{"formula": "Nb4Rh5As5", "sg": "C2, no. 5", "case": "Fe substitutional on Rh (Fe_Rh) (7-fold site), 1 of 10 replaced", "xc": "r2SCAN+rVV10", "total magnetization of the cell [μ_B]": 1, "maximum spin magnetic moment on a single atom [μ_B]": 1.365}
{"formula": "rock-salt PbSe", "case": "Ta substitutional on Pb (Ta_Pb), 1 of 16 replaced", "xc": "r2SCAN+rVV10", "remark": "doubtful: the moment doesn't fit the electron count, so bands are partly filled on this k-mesh", "total magnetization of the cell [μ_B]": 2.738, "maximum spin magnetic moment on a single atom [μ_B]": 1.424}
{"formula": "γ-CuMoO4", "case": "F substitutional on O (F_O) (site 6 of 12), 1 of 24 replaced", "xc": "r2SCAN+rVV10", "total magnetization of the cell [μ_B]": 5, "maximum spin magnetic moment on a single atom [μ_B]": 0.673}
{"formula": "HfH2Se2", "sg": "P-1, no. 2", "case": "neutral Se-site vacancy (V_Se), 35-site supercell", "xc": "SCAN", "remark": "doubtful", "total magnetization of the cell [μ_B]": 0.333, "maximum spin magnetic moment on a single atom [μ_B]": 0.042}
{"formula": "Cd25Fe2S27", "sg": "Imm2, no. 44", "case": "close dopant pair", "xc": "r2SCAN+rVV10", "remark": "doubtful: the moment doesn't fit the electron count, so bands are partly filled on this k-mesh", "total magnetization of the cell [μ_B]": 8.701, "maximum spin magnetic moment on a single atom [μ_B]": 3.691}
{"formula": "CuInSiTe4", "sg": "I-4, no. 82", "case": "Mn substitutional on Cu (Mn_Cu), 1 of 5 replaced", "xc": "DFT-PBEsol", "total magnetization of the cell [μ_B]": 4, "maximum spin magnetic moment on a single atom [μ_B]": 3.763}
{"formula": "Mg4P6N12S", "sg": "I-43m, no. 217", "case": "Sb substitutional on Mg (Sb_Mg), 1 of 8 replaced", "xc": "r2SCAN+rVV10", "total magnetization of the cell [μ_B]": 1, "maximum spin magnetic moment on a single atom [μ_B]": 0.273}
{"formula": "Ba2VN3", "sg": "Cmcm, no. 63", "case": "neutral Ba-site vacancy (v_Ba), 36-site supercell", "xc": "DFT-PBEsol", "total magnetization of the cell [μ_B]": 2, "maximum spin magnetic moment on a single atom [μ_B]": 0.249}
{"formula": "Na2ScSbSe4", "sg": "P2/m, no. 10", "case": "Sn substitutional on Sb (Sn_Sb), 1 of 4 replaced", "xc": "DFT-HSE06", "remark": "doubtful", "total magnetization of the cell [μ_B]": 0.000, "maximum spin magnetic moment on a single atom [μ_B]": 0.000}
{"formula": "ZnV2O4", "sg": "R3m, no. 160", "case": "neutral O-site vacancy (v_O) (site 2 of 4), 28-site supercell", "xc": "WC", "total magnetization of the cell [μ_B]": 16, "maximum spin magnetic moment on a single atom [μ_B]": 2.053}
{"formula": "Sn3GeSi8", "sg": "P3m1", "case": "P substituting for Si (site 6 of 8), 1 in 24", "xc": "DFT (LDA)", "remark": "doubtful", "total magnetization of the cell [μ_B]": 0.246, "maximum spin magnetic moment on a single atom [μ_B]": 0.007}
{"formula": "Ga6PAs5", "sg": "Pmm2", "case": "Fe substituting for Ga (site 1 of 4), 1 in 24", "xc": "r2SCAN+rVV10", "total magnetization of the cell [μ_B]": 5, "maximum spin magnetic moment on a single atom [μ_B]": 3.558}